When an O atom (bonded to 1 In and 2 Ga at 1.89 to 2.28 Å) in amorphous InGaZnO4 (defect-free, quenched sample 5) is calculated with HSE06 on r2SCAN geometries (remark: such values missed their lab check; a learned potential made the glass), the nuclear quadrupole coupling constant C_Q of ¹⁷O is 3.82 MHz.